First-principles data

Cs5RbCl2Br4 (space group C2/m) | DFT-r2SCAN | maximum phonon frequency at Γ (simulation cell): 118.2 cm-1 | mixing enthalpy with respect to Immm Cs$_3$ClBr$_2$ and Immm Rb$_3$ClBr$_2$: 3.584 meV atom⁻¹
Lu$_2$O$_2$HF (space group R3m) | DFT-r2SCAN | maximum phonon frequency at Γ (simulation cell): 1051 cm-1 | mixing enthalpy with respect to R$\bar{3}$m LuOH and R$\bar{3}$m LuOF: 14.16 meV atom⁻¹
NbRu$_2$In (space group R$\bar{3}$m), at the lattice parameters of CrRu$_2$In | MACE-MPA-0 (machine-learned potential) | maximum phonon frequency at Γ (simulation cell): 254.8 cm-1
Nb$_4$Au (space group I4/m) | MACE-MPA-0 (machine-learned potential) | maximum phonon frequency at Γ (simulation cell): 167.0 cm-1